r2SCAN meta-GGA gives Co in place of Ni at the interface of NiGe(101) on Ge(111) (1.79×10¹⁴ per cm²) (remark: an idealized interface; this method failed its lab check) an energy relative to the main interface site (in place of Ge, in the interior of Ge) of 2.01 eV, an energy relative to the main interface site (in place of Ni, in the second atomic layer of NiGe) of 0.00 eV and an energy relative to the main interface site (in place of Ni, in the interior of NiGe) of 0.16 eV.
r2SCAN meta-GGA predicts that Ga substituting for Si at the type-B NiSi2(111)/Si(111) interface (1.95×10¹⁴/cm²) (remark: an idealized interface; this method failed its lab check) has an energy relative to the main interface site (in place of Si, in the third atomic layer of NiSi2) of 0.00 eV and an energy relative to the main interface site (in place of Si, in the interior of NiSi2) of -0.48 eV.
r2SCAN meta-GGA predicts that (010)-oriented NiGe contact on (001)-oriented germanium, with phosphorus substituted for germanium at the interface (1.55×10¹⁴/cm²) (remark: a lone dopant may differ; an idealized interface; this method failed its lab check) has an energy relative to the main interface site (in place of Ge, in the interior of Ge) of 1.28 eV, an energy relative to the main interface site (in place of Ge, in the seventh atomic layer of Ge) of 1.11 eV, an energy relative to the main interface site (in place of Ge, in the third atomic layer of Ge) of 0.73 eV, an energy relative to the main interface site (in place of Ge, in the first atomic layer of Ge) of 0.63 eV, an energy relative to the main interface site (in place of Ge, in the first atomic layer of NiGe) of 0.25 eV and an energy relative to the main interface site (in place of Ge, in the second atomic layer of NiGe) of 0.00 eV.
r2SCAN meta-GGA gives P_Si substitutional defect at the Si(111)-SiO2 interface, graded-interface model (1.95×10¹⁴/cm²) (remark: a nearly equal site gives another shift; energies inside the oxide are probably several eV too high; an idealized interface; this method failed its lab check) an energy relative to the main interface site (in place of Si, in the interior of Si) of 0.08 eV, an energy relative to the main interface site (in place of Si, in the sixth atomic layer of Si) of 0.10 eV, an energy relative to the main interface site (in place of Si, in the third atomic layer of Si) of 0.02 eV, an energy relative to the main interface site (in place of Si, in the first atomic layer of Si) of 1.14 eV, an energy relative to the main interface site (in place of Si, in the second atomic layer of Si) of 0.00 eV and an energy relative to the main interface site (in place of Si, in the interior of SiO2) of 4.46 eV.